crystal  case  method  density of electronic states g(E) within roughly 0.2 eV on either side of the Fermi level [states/eV per atom]
RuAl8  (100) slab, slab thickness ca. 13 Å, Miller indices {110} referred to the underlying cubic lattice  N12  0.411